{"compound": "methylated amorphous SiO2 as a model for SiOCH, with 2.8 Si–CH3 nm⁻² and 1.4 OH nm⁻²", "system": "reaction OH* + aniline → NHPh* + H2O, surface cell area 1.45 nm²", "method": "rev-vdW-DF2//r2SCAN+rVV10", "remark": "r2SCAN+rVV10 missed its lab check on barriers; one patch of a glass that a learned potential made; the slab may have a lower form", "transition-state energy relative to the adsorbed state [eV]": 1.75, "energy of the transition state with respect to the separated reactants [eV]": 0.85}
{"compound": "Si(100)-(2×1), with one OH and one H on each dimer, and every OH on the same side of the row", "system": "reaction O-H* + HfCl4 → O-HfCl3* + HCl, 1.18 nm² cell", "method": "ωB97M-V//r2SCAN+rVV10", "remark": "r2SCAN+rVV10 missed its lab check on barriers", "transition-state energy relative to the adsorbed state [eV]": 0.80, "energy of the transition state with respect to the separated reactants [eV]": -0.64}
{"compound": "β-Si3N4(0001) terminated with 6.0 NH2 and 6.0 NH groups per nm²", "system": "reaction N-H* + WCl5 → N-WCl4* + HCl (first ligand exchange), 1.50 nm² supercell", "method": "HSE06-D3(BJ)//r2SCAN+rVV10 with a ωB97M-V cluster correction", "remark": "r2SCAN+rVV10 missed its lab check on barriers; a lower path may exist", "E_a from an intermediate [eV]": 0.57, "E_TS − E(separated reactants) [eV]": -1.21, "barrier for the back reaction out of an intermediate [eV]": 0.49}
{"compound": "otherwise hydrogen-terminated Ge(001) 2x1 surface", "system": "reaction GeH3* + H* → GeH2* + H2(g) (elimination from an adsorbed fragment; the group's H leaves with the other site's H) at the two atoms of one dimer (Ge-GeH3 and Ge-H), 2.56 nm² supercell", "method": "rev-vdW-DF2//r2SCAN+rVV10", "remark": "not checked against measurements; a lower path may exist; may be too high, as the path was followed without spin", "activation barrier [eV]": 1.66}
{"compound": "otherwise clean Si(001)-2×1, with its top layer of Ge", "system": "reaction SiCl3* → SiCl2* + Cl* (decomposition of an adsorbed fragment; the group's Cl moves to a surface Ge atom that is two bonds from its site, and its Si atom bonds to a surface Ge atom that is two bonds from its site) at the two atoms of one dimer (Ge-SiCl3 and Ge-Cl), 2.36 nm² cell", "method": "RPBE//r2SCAN+rVV10", "remark": "r2SCAN+rVV10 missed its lab check on barriers; a state with two lone dangling bonds may have a lower, spin-polarized form", "activation barrier [eV]": 1.29, "reverse barrier height E_b,rev [eV]": 0.72}
{"compound": "non-crystalline Al2O3 with 7.2 surface OH groups per square nanometer", "system": "reaction C5H15N2Si* + H* → CH4 + C4H12N2Si* at a full inhibitor layer of tris(dimethylamino)(methyl)silane (bound by SiMe(NMe2)3 + H* → SiC5H15N2* + C2H7N; 1.8 per nm²), surface cell area 1.11 nm²", "method": "rev-vdW-DF2//r2SCAN+rVV10", "remark": "r2SCAN+rVV10 missed its lab check on layers' densities and losses; one patch of a glass that a learned potential made; the slab has a lower form", "activation energy [eV]": 1.58, "reaction energy to the adsorbed products [eV]": -0.28, "E_rxn, separated final state [eV]": -0.09, "gaseous product desorption energy [eV]": 0.20}
{"compound": "non-crystalline HfO2 with 6.7 surface OH groups per square nanometer", "system": "reaction O-H* + BuCCH → O-(BuCCH·H)* (BuCCH = 1-hexyne), surface cell area 1.19 nm²", "method": "HSE06-D3(BJ)//r2SCAN+rVV10", "remark": "r2SCAN+rVV10 missed its lab check on barriers; a lower path may exist; one patch of a glass that a learned potential made", "transition-state energy relative to the adsorbed state [eV]": 1.83, "energy of the transition state with respect to the separated reactants [eV]": 0.69}
{"compound": "Zn2SiO4 (amorphous)", "system": "reaction Si-O + HF → Si-F + H-O of one molecule with one Si-O bond, bond with min. E_TS among those tested", "method": "r2SCAN+rVV10", "remark": "barely checked against measurements; a learned potential made the glass; probably about 0.2 eV too low, to judge by coupled cluster on molecules; the search is unsure in glasses with a metal; the molecule may have easier ways to react; a higher saddle may lie on the way; the molecule is no longer intact at the start", "E_a (from the molecule's lowest state next to the bond) [eV]": 0.63}